DFT results

the gas-phase dissociative electron attachment e⁻ + RuClBr → RuCl + Br⁻ was studied in B2GP-PLYP-D3(BJ)//ωB97X-D3(BJ) (remark: not checked against measurements), where its thermochemical threshold E_th(0 K) equals 0.15 eV.
the gas-phase dissociative electron attachment e⁻ + MoCl4(NEt2) → MoCl3(NEt2) + Cl⁻ was studied in ωB97M-V//ωB97X-D3(BJ) (remark: not checked against measurements), where its thermochemical threshold E_th(0 K) equals -1.36 eV.
Within ωB97M-V//ωB97X-D3(BJ), gas-phase negative ion formation via e⁻ + SiH2ClBr → SiHClBr + H⁻ (remark: not checked against measurements) is found to have a thermochemical threshold E_th(0 K) of 3.10 eV.
Within B2GP-PLYP-D3(BJ)//ωB97X-D3(BJ), the gas-phase dissociative ionization e⁻ + Hf(MeCp)(NMe2) → Hf(MeCp) + NMe2⁺ + 2 e⁻ (remark: not checked against measurements; a ground state's spin is unsure; spin-contaminated; the ion is taken intact, though it has a lower isomer) is found to have a thermochemical threshold E_th(0 K) of 12.78 eV.
the gas-phase dissociative ionization e⁻ + PO(OMe)2 → PO(OMe)⁺ + OCH3 + 2 e⁻ was studied in ωB97M-V//ωB97X-D3(BJ) (remark: not checked against measurements), where its thermochemical threshold E_th(0 K) equals 12.23 eV.
Within r²SCAN-D4//ωB97X-D3(BJ), dissociative electron ionisation of an isolated BCl3(OH2) molecule giving neutral BCl2(OH2), Cl⁺ and 2 outgoing electrons (remark: not checked against measurements) is found to have a thermochemical threshold E_th(0 K) of 17.82 eV.
the gas-phase dissociative ionization e⁻ + SiH3(OAc) → SiH2(OAc) + H⁺ + 2 e⁻ was studied in CCSD(T)//ωB97X-D3(BJ) (remark: not checked against measurements), where its thermochemical threshold E_th(0 K) equals 17.59 eV.
Within B2GP-PLYP-D3(BJ)//ωB97X-D3(BJ), the gas-phase dissociative ionization e⁻ + MoO2EtCl → MoO2Cl⁺ + C2H5 + 2 e⁻ (remark: not checked against measurements) is found to have a thermochemical threshold E_th(0 K) of 12.03 eV.
the gas-phase ion-pair formation e⁻ + ZnMe(nBu) → ZnMe⁻ + nBu⁺ (rearranged) + e⁻ was studied in r²SCAN-D4//ωB97X-D3(BJ) (remark: not checked against measurements), where its thermochemical threshold E_th(0 K) equals 9.07 eV.
the gas-phase dissociative electron attachment e⁻ + SiF3(SMe) → SiF3 + SMe⁻ was studied in CCSD(T)//ωB97X-D3(BJ) (remark: not checked against measurements), where its thermochemical threshold E_th(0 K) equals 2.22 eV.
dissociative electron ionisation of an isolated GeCl2I molecule giving neutral GeCl2, I⁺ and 2 outgoing electrons was studied in ωB97M-V//ωB97X-D3(BJ) (remark: not checked against measurements), where its thermochemical threshold E_th(0 K) equals 10.97 eV.
the gas-phase dissociative electron attachment e⁻ + InMe(OEt) → InMe⁻ + OEt was studied in B2GP-PLYP-D3(BJ)//ωB97X-D3(BJ) (remark: not checked against measurements; a structure keeps a stray imaginary mode), where its thermochemical threshold E_th(0 K) equals 1.73 eV.
Within PBE0-D3(BJ)//ωB97X-D3(BJ), dissociative ionization of gaseous InCl3(CO) by electron impact to give InCl3 + CO⁺ + 2 e⁻ (remark: not checked against measurements) is found to have a thermochemical threshold E_th(0 K) of 14.34 eV.
Within r²SCAN-D4//ωB97X-D3(BJ), the gas-phase dissociative electron attachment e⁻ + HfCp(OMe)3 → Hf(OMe)3 + Cp⁻ (remark: not checked against measurements) is found to have a thermochemical threshold E_th(0 K) of 2.28 eV.
Within PBE0-D3(BJ)//ωB97X-D3(BJ), the gas-phase dissociative ionization e⁻ + NEt3 → NEt2⁺ (rearranged) + C2H5 + 2 e⁻ (parent molecule: triethylamine) is found to have a thermochemical threshold E_th(0 K) of 8.13 eV.
Within r²SCAN-D4//ωB97X-D3(BJ), electron-attachment-induced fragmentation of gaseous Zn(OH) into OH⁻ and a neutral zinc atom (remark: not checked against measurements) is found to have a thermochemical threshold E_th(0 K) of 0.32 eV.